Calculations on triclinic Pd(AsF6)2(01-1) in #2 (top layer F, then F and F) with r²SCAN+rVV10 yield an E_SS − E_V (filled surface states) of 0.16 eV and a directionally averaged tensile surface stress of 0.0 N/m. Calculations on the (001) surface of YAlGe in Cmcm (ending in half a plane of Al over YGe) with DFT (r2SCAN) yield a vertical relaxation of surface aluminum (negative towards the centre of the slab) of -0.20 Å. With DFT (r2SCAN), we obtain for tetragonal Ba2Pd4AgSb3(100) in #115 (top layer BaPd2Sb2, then BaPd2AgSb and, on the other side, top layer BaPd2AgSb, then BaPd2Sb2) an averaged surface energy E_surf of 0.79 J/m2 and a mean tensile surface stress averaged over in-plane directions of 0.9 N/m. With r²SCAN with HSE06 band edges, we obtain for a V_{Ca} center in monoclinic SrCa4P8 in #12 (site 4g at 0 0.33 0, in the growth that favours it most) a formation energy in the -2 charge state with the Fermi level at the valence band maximum of 4.03 eV. With DFT (r2SCAN), we obtain for the (102) surface of SrMnAsF in P4/nmm (ending in MnF over As) a γ_surf of 0.7 J/m2. Calculations on rhombohedral Rb4CdBr6(01-12) in #167 (top layer Br, then Rb, from the bulk band edges) with r²SCAN+rVV10 yield a valence band maximum below the vacuum level of 7.3 eV. Calculations on orthorhombic MnFeCo6(011) in #38 (top layer MnCo, then FeCo) with DFT (r2SCAN) yield a WF of 3.9 eV. With hybrid DFT (HSE06), we obtain for the (101) surface of CuGaSeS in I212121 (ending in Cu over S, from the bulk band edges) a CBM depth below vacuum of 4.0 eV. Calculations on trigonal ScAl2F9(10-10) in #164 (top layer a half-occupied layer of F, then AlF, 2 F and ScF, from the bulk band edges) with hybrid DFT (HSE06) yield a CBM depth below vacuum of 3.2 eV. With DFT (r2SCAN), we obtain for cubic TmZn(110) in #221 (top layer TmZn, then TmZn) a directionally averaged tensile surface stress of 1.2 N/m. With hybrid DFT (HSE06), we obtain for a V_{N} center in cubic Mg3N2 (site 8a at 0 0 0) a (2+/3+) defect level above the top of the valence band of 0.23 eV, a (2+/3+) defect level below the bottom of the conduction band of 2.52 eV, a (+/2+) defect level above the top of the valence band of 0.93 eV, a (+/2+) defect level below the bottom of the conduction band of 1.83 eV, a (0/+) defect level above the top of the valence band of 2.72 eV and a (0/+) defect level below the bottom of the conduction band of 0.03 eV. With r²SCAN with HSE06 band edges, we obtain for a V_{N} center in monoclinic SrSiN2 in #14 (site 4e at 0.29 0.09 0.92, in the growth that favours it most) a formation energy in the +3 charge state with the Fermi level at the valence band maximum of -1.40 eV, a formation energy in the +2 charge state with the Fermi level at the valence band maximum of -1.17 eV, a formation energy in the +1 charge state with the Fermi level at the valence band maximum of -0.62 eV, a formation energy in the 0 charge state with the Fermi level at the valence band maximum of 2.46 eV and a formation energy in the -1 charge state with the Fermi level at the valence band maximum of 5.67 eV. With r²SCAN with HSE06 band edges, we obtain for a Co_{Zn} center in monoclinic Zn2WO4 in #15 (in the growth that favours it most) a midgap formation energy of 1.33 eV. With DFT (r2SCAN), we obtain for Ti3P-type Ta3Si(001) (top layer Ta, then Ta and TaSi) a directionally averaged tensile surface stress of 1.9 N/m. Calculations on orthorhombic Ba3GaSb3(110) in #62 (top layer Ba, then Sb, Ba (out of BaSb), Sb (out of BaSb), Ga, Ba, Sb, Ba, Sb, Ba, Sb and Ga) with r²SCAN+rVV10 yield a directionally averaged tensile surface stress of 0.4 N/m. With r²SCAN with HSE06 band edges, we obtain for a V_{O} center in orthorhombic Ba3Sr4O7 in #71 (site 4j at 0.5 0 0.07, in the growth that favours it most) (remark: further charges may be stable) a formation energy in the +2 charge state with the Fermi level at the valence band maximum of -4.85 eV, a formation energy in the +1 charge state with the Fermi level at the valence band maximum of -2.54 eV and a formation energy in the 0 charge state with the Fermi level at the valence band maximum of 1.21 eV.